DFT results

With HSE06, we obtain for PdSn7F32 [P4/mmm] a theoretical electronic band gap of 2.52 eV.
With r²SCAN, we obtain for SrTaSbO6 [P312] a net magnetic moment μ of 0.00 μB per atom.
Calculations on Pt3Ga7 (111) [Im-3m] with r²SCAN yield a work function of 4.13 eV.
With r²SCAN, we obtain for Na2BaV4N8 [P4mm] a net magnetic moment μ of 0.00 μB per atom.
With r2SCAN+rVV10, we obtain for the (001) surface of CaNiSiH [Pnma] (no spin) a surface energy σ of 1.06 J m⁻².
Calculations on orthorhombic barium hydride with HSE06 yield a theoretical minimum vertical gap between the valence and conduction bands of 4.43 eV.
With the study of doping limits (r2SCAN+rVV10, against HSE06's band edges), we obtain for InGa2AlAs4 [Pmn21] a p-type dopability limit above the valence band edge of -0.78 eV and an n-type doping limit below the conduction band minimum of -0.33 eV.
With our DFT code (PBEsol), we obtain for HfO2: polar orthorhombic HfO2 with 3 O removed, in charge state +2, structure 56c3ee a ΔE vs. initial structure of 0.40 eV.
Calculations on Mo–30W strained −1% glide with VASP (PBE) with the Peierls-Nabarro model yield an unstable stacking fault energy of 1.87 J m⁻², a tetragonal shear constant C′ of 160 GPa and a Peierls-Nabarro (P-N) stress τPN of 4.40 GPa.
Calculations on the (110) surface of platinum digermanide (PtGe2) [Pnnm] with PBE yield a work function of 4.31 eV.
With HSE06, we obtain for BiAlTeO6 [P312] a theoretical minimum vertical gap between the valence and conduction bands of 4.02 eV.
Calculations on the (100) surface of ZrCu2Zn [Fm-3m] with r²SCAN yield a surface energy σ of 2.03 J m⁻².
With HSE06, we obtain for RbNbB2O6 [P-1] a theoretical minimum vertical gap between the valence and conduction bands of 4.28 eV.
Calculations on LaIrSi [P4/nmm] with r²SCAN yield a density of 9.02 g/cc, a signed distance to the hull of all other phases (positive above) of 83 meV/atom and an E_coh of 6.25 eV per atom.
Calculations on GaAs with 50% GaP, doped with 10^18.3 cm⁻³ Mg, grown at 1000 °C with anion share 0.9 and 10^−1 bar of hydrogen, annealed at 550 °C with our DFT code (r2SCAN) yield a log₁₀ of the hole density in cm⁻³ of 18.22, an acceptor ionisation energy of 0.0300 eV, a log₁₀(compensating charge density/cm⁻³) of 16.04, a log₁₀(solubility/cm⁻³) of 19.39 and a thermodynamic supersaturation of -0.469 eV.
Calculations on calcium on (110)-oriented GaP capped with 3 atomic layers of silicon with our DFT code (PBE) yield an electron SBH of 1.49 eV, a decimal logarithm of the density of states at the middle of the band gap of 13.28 per eV and cm² and an interface separation work (W_sep) of 2.76 J m⁻².